Calculated properties

| Formula | Space group | Functional | Refractive index extrapolated to infinite wavelength | High-frequency dielectric constant | Index of refraction at 589 nm | Δn(λ → ∞) | Birefringence at 589 nm | Abbe no. |
|---|---|---|---|---|---|---|---|---|
| CuCoF4 | Cmmm, no. 65 | r2SCAN+U shifted to the HSE06 gap | 1.56 | 2.43 | 1.58 | 0.034 | 0.036 | 43 |